Simulation summary

crystal	case	functional	antimony 5p content of the orbital containing the added electron in the relaxed negative ion [%]	chlorine 3p content of the orbital containing the added electron in the relaxed negative ion [%]	RMS radius of the excess-electron orbital in the relaxed anion [Å]
gaseous Sb(SiMe3)Cl2	name: dichloro(trimethylsilyl)antimony	ωB97M-V//ωB97X-D3(BJ)	81	14	2.0